- As1 I1 Sr2 [R-3m, no. 166], point defect La_Sr, sublattice concentration 1/14: DFT-r2SCAN unit cell dimension a 4.592 Å, unit-cell edge length c 23.41 Å, average bond length at the dopant site (3 nearest neighbors) 2.953 Å, lattice volume change on a per-atom basis -1.540 %
- Ti8 Zn1 [I4/mmm, no. 139]: DFT-r2SCAN unit cell dimension a 8.725 Å, unit-cell edge length c 3.988 Å, calculated density 4.905 g/cm3, ⟨dNN⟩ 2.857 Å, smallest interatomic separation 2.853 Å
- In1 Mn2 O6 Ta1 [R3, no. 146], point defect Mn_In×, pure-element reservoirs, 40-atom supercell: DFT-PBEsol formation energy E_f 0.12 eV
- Ag1 Gd1 Ge1 [P-62m, no. 189]: DFT-HSE06 magnetic moment 2.35 Bohr magnetons per atom
- Co13 V3 [Amm2, no. 38], point defect Vac_Co× (site 7 of 7), 32-atom supercell, V-rich conditions: PET-OMat-S (machine-learned potential) formation energy E_f 1.78 eV
- RbAgO2 [C2/c], (100) surface, 13.1 Å film: DFT-r2SCAN E_vac − E_VBM 5.03 eV
- Bi2 O5 Rb2 [P1, no. 1]: DFT-PBEsol (remark: doubtful: a reported test of magnetic order or of stability may not show what is said of it) heat of formation -1.29 eV/atom
- ordered NbWS₂.₅Se₁.₅ [Pm, no. 6], point defect P_S (site 2 of 5), sublattice concentration 1/10: r2SCAN+D3(BJ) density of states within about 0.4 eV of the Fermi energy 0.477 states/eV per atom